NbSeTe (space group R3m, rhombohedral), freestanding sheet, 2L | rVV10 | density of states N(E) averaged over approximately EF ± 0.2 eV: 1.065 states/eV per atom
YAuO (space group P4/nmm), (100) surface, 7.6 Å film | DFT (PBEsol) | valence band maximum below the vacuum level: 3.93 eV
SrPdIn3Ga (space group Cm, monoclinic) | DFT (PBEsol) | theoretical bandgap: 0.00 eV
CoNiGe, (10-10) film, about 11 Å thick (on the ordered crystal's own axes), with Pt for the outermost Co | r2SCAN meta-GGA (remark: doubtful) | work function: 5.14 eV
TaNb2C3 (space group P4/nmm, tetragonal), (100) surface plane, 6.3 Å thin film | r2SCAN meta-GGA | work function: 3.99 eV
CuGa5 (space group I4/mcm), neutral Ga vacancy (10-fold site), 24-atom cell | DFT-LDA (remark: doubtful) | density of states N(E) averaged over approximately EF ± 0.4 eV: 0.273 states/eV per atom
NbSe5 (space group Cmcm, orthorhombic) | HSE06+D3(BJ) | theoretical bandgap: 0.00 eV
MgGaAlSe2Te2 (space group C2, monoclinic) | DFT (PBEsol) | K0: 33 GPa
Ti2PdS6 (space group P-1), sheet, 1 layer | HSE12 | valence band maximum below the vacuum level: 6.36 eV
Nb5Si3 (space group Fmmm), Co substituting for Si (site 1 of 3), 1 in 12 | HSE06 hybrid DFT | density of states N(E) averaged over approximately EF ± 0.4 eV: 0.327 states/eV per atom
Pd5NiGeSi2 (space group Amm2, orthorhombic) | r2SCAN+rVV10 | heat of formation: -0.59 eV/atom
Hf2Nb2CN2 (space group Imm2), (100) surface, 11.0 Å film | HSE03 (remark: doubtful: it includes the strain energy of another functional's geometry) | E_surf: 1.73 J m-2
wurtzite magnesium selenide (space group P63mc, hexagonal), Ca-for-Mg substitution (CaMg), 1/18 substitution | HSE06 hybrid DFT | theoretical largest Eg near the Fermi energy: 3.598 eV | theoretical energy of the lowest unoccupied state relative to the highest occupied state: 3.598 eV [observed: undoped MgSe (zincblende, F-43m): band gap 4.0 eV]
B19 MoRh (space group Pmma, orthorhombic), (001) surface plane, 14.3 Å thin film | HISS | theoretical bandgap: 0.00 eV [observed: bulk MoRh (phase not stated): band gap 0 eV (a metal, no gap)]
V3W (space group P4/mmm), Mo substituting for W, 1 in 8 | r2SCAN+SOC (remark: doubtful: it includes the strain energy of another functional's geometry) | substitution energy E_sub: -0.12 eV
ZrSnS2Te2 (space group Pm, monoclinic), freestanding sheet, layer count 1 | r2SCAN+D3(BJ) | density of states N(E) averaged over approximately EF ± 0.2 eV: 0.254 states/eV per atom
Rh2Pt (space group P-3m1, trigonal), (0001) surface plane, 19.9 Å thin film | HSE06 hybrid DFT | work function: 5.09 eV
full-Heusler TiMn2Ge, (110) surface plane, 6.1 Å thin film | r2SCAN meta-GGA (remark: doubtful: it includes the strain energy of another functional's geometry) | E_surf: 1.47 J m-2
Co3Si, (100) surface slab, roughly 8 angstroms thick | r2SCAN meta-GGA | density of states N(E) averaged over approximately EF ± 0.2 eV: 0.580 states/eV per atom | spin polarization near the Fermi level: -46.35 % | highest spin magnetic moment among all atomic sites: 1.796 μB
InGaAlTe4 (space group I-4) | DFT (PBEsol) | density of states N(E) averaged over approximately EF ± 0.4 eV: 0.260 states/eV per atom | highest phonon frequency at q = 0 for the cell used in the calculation: 322.0 cm⁻¹
ordered Ga0.6Al0.4P (space group C2, monoclinic), (100) surface plane, 17.2 Å thin film | HSE06 hybrid DFT | valence band maximum below the vacuum level: 5.23 eV
GdPd2Ge2 (space group Fmmm, orthorhombic) | DFT (PBEsol) | longitudinal wave speed cL in a polycrystal: 4.297 km s⁻¹ | transverse acoustic velocity vT in polycrystalline form: 2.044 km s⁻¹ | elastic-constant Debye temperature TD: 261.3 K
CsCrP2S7 (space group C2), Cl substituting for S (site 1 of 4), 1 in 28 | r2SCAN meta-GGA | theoretical largest Eg near the Fermi energy: 1.116 eV | theoretical energy of the lowest unoccupied state relative to the highest occupied state: 1.116 eV
CsNaSb (space group I4/mmm, tetragonal) | PET-MAD-S 1.6 (machine-learned potential) | lowest optical phonon frequency at Γ (imaginary shown as negative): 43.98 cm⁻¹
Ca3STe2 (space group P-3m1, trigonal), neutral Ca self-interstitial (Ca_i), 24-atom supercell, elemental reference states | MACE-MPA-0+D3(BJ) (machine-learned potential) | ΔEf: 2.82 eV
HgSb2S2Cl2 (space group C2/m, monoclinic) | HSE06 hybrid DFT (remark: doubtful: it relaxed to a cell whose proportions differ from the given one's by over 8%) | theoretical bandgap: 1.89 eV
Y2ScGa2 (space group P4/mbm), neutral Ga vacancy, 30-atom cell, from the pure elements | r2SCAN+SOC | ΔEf: 2.28 eV
BaMg6Al2 (space group P4/mmm), Cd substituting for Mg (12-fold site), 1 in 48 | DFT (PBEsol) | density of states N(E) averaged over approximately EF ± 0.4 eV: 0.442 states/eV per atom
LaIrZn (space group P-6m2, hexagonal), (11-20) surface plane, 8.6 Å thin film | HSE06 hybrid DFT (remark: doubtful: it includes the strain energy of another functional's geometry) | E_surf: 0.95 J m-2
Sn2Si5Ge7 (space group I-4m2, tetragonal), In-for-Sn substitution (InSn), 1/4 substitution | HSE06 hybrid DFT | theoretical largest Eg near the Fermi energy: 0.231 eV | theoretical energy of the lowest unoccupied state relative to the highest occupied state: 0.000 eV
HfVS2Se2 (space group Pm, monoclinic), freestanding sheet, 2L | r2SCAN meta-GGA | magnetic moment per atom: 0.18 Bohr magnetons per atom
BaCoGa4 (space group Pmma, orthorhombic), Au-for-Co substitution (AuCo), 1/4 substitution | OFR2 (remark: doubtful: it includes the strain energy of another functional's geometry) | substitution energy E_sub: 0.13 eV